amorphous In-Ga-Zn-O (In:Ga:Zn = 1:1:2), O atom (neighbours Zn at 1.98 Å (which has 4 O), Zn at 2.01 Å (4 O), Zn at 2.12 Å (4 O), In at 2.25 Å (5 O); 2.31 Å from the defect) at interstitial H (charge 0; as H on metal; nearest metals Zn at 1.8 Å, Zn at 2.4 Å, Zn at 2.4 Å, Zn at 2.7 Å and Zn at 3.1 Å)
functional: HSE06 on r²SCAN geometries
remark: a learned potential made the glass; this form is never the stable one in HSE06
spin-up minus spin-down s-electron count in the atomic PAW sphere: 0.006 electrons
p component of the local spin magnetization in the PAW sphere: 0.123 electrons

amorphous Ga-Zn oxide (Ga:Zn = 2:1), Zn atom (neighbours O at 1.89, 1.94 and 1.97 Å; H at 1.75 and 1.83 Å; nearest metal Ga at 2.73 Å; 1.75 Å from the defect) at an O vacancy holding two H (charge +1; as two H on metals; the missing O was bonded to 2 Ga and 1 Zn; nearest metals Zn at 1.8 Å, Ga at 1.9 Å, Ga at 2.2 Å, Ga at 3.0 Å and Ga at 3.3 Å)
functional: HSE06 on r²SCAN geometries
remark: a learned potential made the glass; the structure isn't a minimum in HSE06; this form is never the stable one in HSE06
spin-up minus spin-down s-electron count in the atomic PAW sphere: -0.010 electrons
p component of the local spin magnetization in the PAW sphere: -0.006 electrons
d spin density integrated over the atom's PAW sphere: 0.058 electrons

InGaZnO₄ in the amorphous phase, O atom (neighbours Ga at 1.91 Å (which has 4 O), In at 2.08 Å (4 O), In at 2.16 Å (5 O), Zn at 2.25 Å (6 O); 2.68 Å from the defect) at an O vacancy (charge +1; the missing O was bonded to 2 In and 2 Ga; nearest metals In at 2.0 Å, Ga at 2.1 Å, Ga at 2.3 Å, In at 2.6 Å and Zn at 2.9 Å)
functional: r²SCAN
remark: a learned potential made the glass; it may ionize in a larger cell; this form is never the stable one in HSE06
spin-up minus spin-down s-electron count in the atomic PAW sphere: 0.007 electrons
p component of the local spin magnetization in the PAW sphere: 0.036 electrons

Ga₂O₃ in the amorphous phase, Ga atom (neighbours O at 1.90, 1.93, 1.94, 1.94, 2.05 and 2.16 Å; nearest metal Ga at 2.99 Å; 4.32 Å from the defect) at an O vacancy (charge +1; the missing O was bonded to 3 Ga; nearest metals Ga at 1.9 Å, Ga at 2.3 Å, Ga at 2.9 Å, Ga at 3.2 Å and Ga at 3.5 Å)
functional: LAK on r²SCAN geometries
remark: a learned potential made the glass; this form is never the stable one in HSE06
spin-up minus spin-down s-electron count in the atomic PAW sphere: 0.001 electrons
p component of the local spin magnetization in the PAW sphere: -0.001 electrons
d spin density integrated over the atom's PAW sphere: 0.001 electrons

a-GaZnO (Ga:Zn = 1:1), Ga atom (neighbours O at 1.85, 1.86, 1.87 and 1.88 Å; nearest metal Zn at 3.00 Å; 4.25 Å from the defect) at an O vacancy (charge +1; the missing O was bonded to 2 Ga and 2 Zn; nearest metals Ga at 1.7 Å, Zn at 2.0 Å, Ga at 2.5 Å, Zn at 2.7 Å and Zn at 2.9 Å)
functional: LAK on r²SCAN geometries
remark: a learned potential made the glass; this form is never the stable one in HSE06
spin-up minus spin-down s-electron count in the atomic PAW sphere: 0.006 electrons
p component of the local spin magnetization in the PAW sphere: 0.006 electrons
d spin density integrated over the atom's PAW sphere: 0.001 electrons

amorphous In-Ga-Zn-O (In:Ga:Zn = 1:3:2), Ga atom (neighbours O at 1.86, 1.86 and 1.87 Å; H at 1.60 Å; nearest metal Zn at 2.84 Å; 1.6 Å from the defect) at an O vacancy holding two H (charge +1; as one H on metal and a hydroxyl; the missing O was bonded to 2 Ga and 2 Zn; nearest metals Zn at 1.7 Å, Ga at 1.9 Å, Ga at 2.3 Å, Zn at 2.5 Å and Ga at 3.4 Å)
functional: LAK on r²SCAN geometries
remark: a learned potential made the glass; it may ionize in a larger cell; this form is never the stable one in HSE06
spin-up minus spin-down s-electron count in the atomic PAW sphere: 0.025 electrons
p component of the local spin magnetization in the PAW sphere: 0.025 electrons
d spin density integrated over the atom's PAW sphere: 0.003 electrons

a-InZnO (In:Zn = 1:1), In atom (neighbours O at 2.05, 2.06, 2.14, 2.23 and 2.25 Å; nearest metal Zn at 3.09 Å; 4.46 Å from the defect) at an O vacancy holding two H (charge +1; as two H on metals; the missing O was bonded to 2 In and 1 Zn; nearest metals Zn at 1.8 Å, In at 2.1 Å, In at 2.2 Å, In at 3.2 Å and In at 3.4 Å)
functional: HSE06 on r²SCAN geometries
remark: a learned potential made the glass; the structure isn't a minimum in HSE06; this form is never the stable one in HSE06
spin-up minus spin-down s-electron count in the atomic PAW sphere: -0.002 electrons
p component of the local spin magnetization in the PAW sphere: -0.001 electrons
d spin density integrated over the atom's PAW sphere: 0.001 electrons

amorphous In-Ga-Zn-O (In:Ga:Zn = 3:1:2), In atom (neighbours O at 2.05, 2.08, 2.20 and 2.29 Å; nearest metal In at 3.23 Å; 1.92 Å from the defect) with the most spin in its sphere at an O vacancy (charge +1; the missing O was bonded to 2 In and 1 Ga; nearest metals In at 1.9 Å, In at 2.1 Å, Ga at 2.3 Å, In at 3.3 Å and In at 3.7 Å)
functional: r²SCAN
remark: a learned potential made the glass; it may ionize in a larger cell; this form is never the stable one in HSE06
spin-up minus spin-down s-electron count in the atomic PAW sphere: 0.053 electrons
p component of the local spin magnetization in the PAW sphere: 0.053 electrons
d spin density integrated over the atom's PAW sphere: 0.014 electrons

amorphous In-Ga-Zn-O (In:Ga:Zn = 1:3:6), H atom (neighbours Zn at 1.66 Å (which has 3 O), Zn at 1.73 Å (3 O); nearest O at 2.52 and 2.53 Å) at interstitial H (charge 0; as H on metal; nearest metals Zn at 1.7 Å, Zn at 1.7 Å, Zn at 2.8 Å, Zn at 3.0 Å and Zn at 3.1 Å)
functional: LAK on r²SCAN geometries
remark: a learned potential made the glass; the structure isn't a minimum in HSE06; this form is never the stable one in HSE06
spin-up minus spin-down s-electron count in the atomic PAW sphere: 0.108 electrons

a-InGaO (In:Ga = 1:2), O atom (neighbours Ga at 1.89 Å (which has 4 O), Ga at 1.95 Å (3 O), In at 2.16 Å (5 O), In at 2.28 Å (7 O); 3.01 Å from the defect) at an O vacancy holding one H (charge 0; as H on metal; the missing O was bonded to 2 Ga; nearest metals Ga at 1.6 Å, Ga at 1.9 Å, Ga at 2.6 Å, In at 3.2 Å and Ga at 3.5 Å)
functional: LAK on r²SCAN geometries
remark: a learned potential made the glass; it may ionize in a larger cell; this form is never the stable one in HSE06
spin-up minus spin-down s-electron count in the atomic PAW sphere: 0.007 electrons
p component of the local spin magnetization in the PAW sphere: 0.033 electrons

a-GaZnO (Ga:Zn = 1:5), Zn atom (neighbours O at 1.89, 1.98, 1.99 and 2.04 Å; nearest metal Zn at 2.90 Å; 3.47 Å from the defect) at interstitial H (charge 0; as H on metal; nearest metals Zn at 1.7 Å, Zn at 1.8 Å, Zn at 3.1 Å, Zn at 3.3 Å and Ga at 3.3 Å)
functional: HSE06 on r²SCAN geometries
remark: a learned potential made the glass; the structure isn't a minimum in HSE06; this form is never the stable one in HSE06
spin-up minus spin-down s-electron count in the atomic PAW sphere: -0.002 electrons
p component of the local spin magnetization in the PAW sphere: -0.002 electrons
d spin density integrated over the atom's PAW sphere: 0.008 electrons

amorphous In-Ga-Zn-O (In:Ga:Zn = 1:2:1), Zn atom (neighbours O at 1.98, 1.99, 2.00, 2.23 and 2.34 Å; nearest metal Zn at 2.94 Å; 4.29 Å from the defect) at interstitial H (charge 0; as H on metal; nearest metals Zn at 1.7 Å, Ga at 2.3 Å, Ga at 2.6 Å, Ga at 2.9 Å and Ga at 3.0 Å)
functional: HSE06 on r²SCAN geometries
remark: a learned potential made the glass; this form is never the stable one in HSE06
spin-up minus spin-down s-electron count in the atomic PAW sphere: 0.002 electrons
p component of the local spin magnetization in the PAW sphere: 0.002 electrons
d spin density integrated over the atom's PAW sphere: 0.002 electrons